1. Ir (space group Fm-3m), cleavage through a sheet of Si on Ir sites in the (111) plane, 3.91 Si per nm² or 1 per 4 primitive cells of the plane, neutral cell, cut between atomic planes 2.22 Å apart: r²SCAN rigid separation energy in the large-separation limit 4.796 J/m2
2. Co on 1L 1T-ZrS2 (one adsorbed atom): HSE06//r²SCAN+rVV10 (remark: the same calculation in r2SCAN+rVV10 missed its lab check on barriers; the program warned about an electronic state; may depend on the cell and k-mesh; assumes that the spin changes freely along the path) ΔE_hop, easy direction 0.524 eV
3. SiO2 on (11-20)-oriented SiC (4H polytype), Si vacancy with added 2 H (charge -1; spin moment 1 μB; 2.1 Å into the 4H-SiC from the interface; nearest its centre are H at 0.9 Å, H at 0.9 Å and C at 1.8 Å) in a stack: PBEsol on HSE06 geometries (remark: atoms' shifts narrowly missed their lab check; one small model of the interface) defect-induced initial-state Si 2p binding-energy shift for one atom 3.2 Å from the defect center (highest value among 3 site types at that distance) -0.54 eV, defect-induced initial-state O 1s CLS of a single atom at 3.3 Å from the centre of the defect -0.53 eV, defect-induced initial-state Si 2p CLS of a single atom at 3.3 Å from the centre of the defect -0.63 eV, defect-induced initial-state C 1s CLS of a single atom at 3.7 Å from the centre of the defect -0.45 eV
4. interstitial H in amorphous In-Ga-Zn oxide (In:Ga:Zn = 1:1:4), 156-atom sample no. 5, Fermi level at the conduction band minimum, against ½H2: DD-PBE0 (remark: a learned potential made the glass; the activation energy is too high, to judge by measurements) sum of the lowest formation energy and the long-range migration barrier, charge +1 0.78 eV
5. Si2CN4 (space group Aea2), Li on Si's site: DD-RSH-CAM (3+/0) level relative to the valence band maximum 2.16 eV, (3+/0) level's depth below the conduction band minimum 5.30 eV, (0/−) level relative to the valence band maximum 2.45 eV, (0/−) level's depth below the conduction band minimum 5.01 eV, (−/2−) level relative to the valence band maximum 2.93 eV, (−/2−) level's depth below the conduction band minimum 4.53 eV
6. epi-Si0.5Ge0.5 on (001) Si with no strain relaxation, Ge atom (bonded to 2 Si at 2.40 to 2.65 Å and 2 Ge at 2.45 to 2.51 Å; 2.1 Å from the defect's centre; 4.6 Å into the Si0.5Ge0.5 from the interface) at a Ge vacancy (charge -2; 3.5 Å into the Si0.5Ge0.5 from the interface) in a stack: PBEsol ΔSCF on HSE06 geometries (remark: atoms' shifts narrowly missed their lab check; one small model of the interface) Ge 2p BE shift (reference: mean line position inside defect-free Si0.5Ge0.5) -0.74 eV, ΔE_init(Ge 2p) relative to the mean binding energy inside defect-free Si0.5Ge0.5 -0.64 eV, Ge 2p final-state shift vs. the average peak position in the interior of the pristine Si0.5Ge0.5 -0.10 eV
7. rutile germanium dioxide (space group P4_2/mnm), iron at the germanium position (Fe_Ge), charge 0, spin 1, about D2h symmetry, nucleus: O with 3 Ge at 1.87 to 1.91 Å, 3.35 Å from the atom with the most spin, mean of 4 alike: HSE principal component of A(¹⁷O) with the smallest absolute value 0.25 MHz, ¹⁷O principal hyperfine coupling constant (middle by magnitude) 0.34 MHz, ¹⁷O A-tensor eigenvalue of largest magnitude -0.52 MHz, A_iso^core(¹⁷O) 0.03 MHz
8. rearranged form of amorphous Si3N4 with F and NH, one impact of a neutral 35 eV Ar atom, incident along the normal, aimed at a point 0.1 Å from the middle of the widest gap between the top atoms, on a line that passes 0.24 Å from H 1.7 Å below the top and 0.37 Å from N 2.5 Å below the top, slab at 0 K, at the moment of the greatest force on the projectile: RPBE on r²SCAN geometries (remark: not checked against measurements; one trajectory, not a mean; a learned potential made the glass) E_pot relative to the resting slab plus the isolated projectile 11.41 eV
9. unmodified aluminum (111), ordered monolayer of the alkyne C20H38 (R-C≡CH → RCC* + ½ H2, R = octadecyl), 4.15 molecules per nm², 2 per cell: BEEF-vdW on rev-vdW-DF2 geometries (remark: this kind of calculation missed its lab check; such changes were mostly too negative; a thicker slab binds a little more weakly) WF shift vs. uncoated substrate -0.96 eV
10. α-AlF3(01-12) at its fivefold-coordinated site, ligand transfer F* + AlCl(CH3)2 → Cl* + AlF(CH3)2, which hands Cl to a top Al atom (originally bonded to 5 F), 1.92 nm² cell: RPBE//r²SCAN+rVV10 (remark: r2SCAN+rVV10 missed its lab check on barriers; a lower path may exist; no saddle was found; the ligand ends on another atom) intrinsic activation energy (relative to the adsorbed reactant) 1.24 eV
11. bare p(2x2) Ge(100) slab with buckled Ge–Ge dimers, band of the rock of CH3 bonded to N (mixed with the antisymmetric deformation of CH3 bonded to N; the highest in wavenumber of 3 such; 4 modes per cell) at the reacting site after the step Hf(NMe2)4 → Hf(NMe2)3* + NMe2*, 1.3 nm² cell: GGA-PBEsol (remark: another conformer than in r2SCAN+rVV10; the product may have lower forms) intensity-weighted band center in the harmonic approximation 1229 cm-1
12. Σ83 (119)[1-10] symmetric tilt grain boundary in rock-salt TaC: PBEsol + Landauer transport (remark: the same calculation in r2SCAN missed its lab check on pure metals' clean boundaries) areal resistance 1.73 fΩ m², mean electron reflection probability 62.8 %, specific Landauer conductance (per unit area) 0.3628 ×10¹⁵ S/m²
13. Mg incorporated at one Si lattice site in the surface plane of CoSi2(110) with mixed Co–Si termination: rev-vdW-DF2 (remark: this method missed its lab check on pure metals) E_sub (Mg replacing Si, solid Mg and Si as references) 0.08 eV, impurity segregation energy, E(this site) − E(same site type 3.8 Å deep) -1.05 eV
14. the reactant complex of the gas-phase protolysis TaH3Cp2 + HCl → TaH2Cp2Cl + H2, singlet: PBE0-D3(BJ)//ωB97X-D3(BJ) (remark: not checked against measurements) enthalpy relative to the separated reactants at 298 K -34.4 kJ mol⁻¹
15. amorphous In-Ga-Zn-O (In:Ga:Zn = 2:1:2), O atom (bonded to 1 In, 1 Ga and 1 Zn; 3.17 Å from the defect) at interstitial H (charge +1; as a hydroxyl; nearest metals Zn at 2.4 Å, Zn at 2.5 Å, Zn at 2.5 Å, In at 2.6 Å and In at 3.0 Å): r²SCAN (remark: such values missed their lab check; a learned potential made the glass; includes a lasting rearrangement of the glass) nuclear quadrupole coupling constant C_Q of ¹⁷O -4.57 MHz, EFG tensor asymmetry 0.64
16. amorphous In-Ga oxide (In:Ga = 1:5), H atom (of a hydroxyl; nearest O at 0.979 and 1.77 Å; its O has Ga at 2.02 Å (which has 5 O), In at 2.11 Å (5 O)) at interstitial H (charge -1; as a hydroxyl; nearest metals Ga at 2.4 Å, Ga at 2.5 Å, In at 2.6 Å, Ga at 3.0 Å and Ga at 3.1 Å): LAK on r²SCAN geometries (remark: such values missed their lab check, which had only other elements; a learned potential made the glass; metals trap two of the electrons, and in HSE06 such forms are almost never as stable as charge +1) C_Q (e²qQ/h) of ²H 0.244 MHz, EFG tensor asymmetry 0.09
17. GaN(10-10) with coadsorbed OH (one on each surface Ga) and H (one on each surface N), etch step *Ga + *OH + HF(g) + NH3(g) → *Ga-F + H2O(g) + NH3(g) (HF turning OH into H2O, with NH3 as the proton's relay), 0.99 nm² cell: HSE06-D3(BJ)//r²SCAN+rVV10 (remark: not checked against measurements; a higher saddle may lie on the way; the saddle covers only a later part of the step) barrier height above the first point on the reaction path 0.40 eV, TS energy relative to isolated reactants -1.03 eV, ΔE_overall (maximum of later-state minus earlier-state energy, incl. desorption) 1.23 eV
18. amorphous gallium-zinc oxide (2:1 Ga:Zn), O atom (neighbours Ga at 1.84 Å (which has 4 O), Ga at 1.87 Å (4 O), Ga at 1.95 Å (5 O)), defect-free, quenched sample 4, 1 eV broadening, energy scale calibrated to ZnO's measured peak: r²SCAN with a full core hole (remark: such values missed their lab check; a learned potential made the glass) rising-edge energy at 0.25 Mb in the O K-edge absorption spectrum 532.88 eV, intensity-weighted mean energy of the O K-edge absorption (528–548 eV) 538.97 eV, oxygen K-edge absorption peak energy (1st of 2 peaks) 534.5 eV, energy of the 2nd of 2 peaks in the O K-edge XANES 539.6 eV
19. monoclinic zirconia, yttrium-tantalum pair (Y_Zr–Ta_Zr), charge -1, spin 1/2, about C1 symmetry, nucleus: Ta with 7 O at 2.01 to 2.24 Å, part of the defect and with the most spin: PBEsol on HSE06 geometries (remark: transition-metal guests' couplings missed their lab check; the orbital term is left out, and may be large; the isotropic part lacks core polarization) dipolar hyperfine coupling constant of ¹⁸¹Ta (T in A∥ = a_iso + 2T) -51.1 MHz
20. gas-phase dissociation NbO(OH)(OiPr)2⁻ → NbO(OH)(OiPr)⁻ + OiPr: ωB97M-V//ωB97X-D3(BJ) (remark: not checked against measurements) dissociation energy D_0 3.81 eV
21. GaP (gallium phosphide) (space group F-43m), interstitial Na atom at a coherent twin interface on the (111) plane, a rotation twin, charge +1, relative to its lowest site in the bulk on the polar fault's lower-energy side: r²SCAN (VASP) (remark: not checked against measurements; uncertain by about 0.005 eV from the potential step across the fault) E_site (0.1 Å from the fault midplane toward the anion face, neighbors: 3 P + 3 Ga) -0.537 eV, relative energy of the site coordinated by 4 Ga and 6 P atoms, 2.8 Å from the fault centre towards the cation-terminated face -0.012 eV, defect site energy at a distance of 2.8 Å from the central plane of the fault in the anion-face direction (coordination: 4 P) 0.138 eV, E_site (3.5 Å from the fault midplane toward the anion face, neighbors: 4 Ga + 6 P) -0.012 eV, defect site energy at a distance of 3.6 Å from the central plane of the fault in the cation-face direction (coordination: 4 P) 0.147 eV, relative energy of the site coordinated by 4 Ga and 6 P atoms, 9.1 Å from the fault centre towards the cation-terminated face 0.004 eV
22. clean (110) surface of In0.5Ga0.5As, surface As atom (bonded to Ga, and to O and Ru of the adsorbate; 1.5 Å above the adsorbate-free surface's top heavy atom) beside intact adsorbed RuO4, coverage 0.69 per nm²: PBEsol ΔSCF on r²SCAN+rVV10 geometries (remark: its lab check passed, but had no case like this; the alloy is an ordered stand-in; its calibration, in a metal, may not carry over; a bond of the surface opens; less sure, as electrons probably drifted into a level that the hole pulls down) E_B(As 3d5/2) (adsorbate-free surface E_vac = 0, calibrated to one experimental line) 46.71 eV
23. bare monoclinic HfO2(001), surface Hf atom (bonded to 5 O, and to 2 F of the adsorbate; 0.9 Å below the adsorbate-free surface's top heavy atom) beside intact adsorbed MoF6, coverage 0.95 per nm²: r²SCAN+rVV10 (remark: the surface is metastable, as it has a lower form; partly dissociated, with a bond stretched by over 18%; at best metastable, as a reacted form is lower; a bond of the surface opens) shortest Hf-O bond distance 1.97 angstrom, largest bonded Hf–O distance 2.39 angstrom, minimum Hf–F bond distance to the adsorbed species 2.18 angstrom, longest Hf–F bond length to the adsorbate 2.23 angstrom
24. Pt at the Ru(0001)/O-terminated α-quartz SiO2(0001) coincidence interface, one solute atom per 0.82 nm², matched at 13:4 surface cells, rotated by 13.9°, SiO2 strained by -0.9% and -0.9%: RPBE (remark: not checked against measurements; an idealized interface, with no sites tried inside the SiO2) minimum segregation energy over all sites, relative to a substitutional site in bulk Ru (negative if bound) -0.22 eV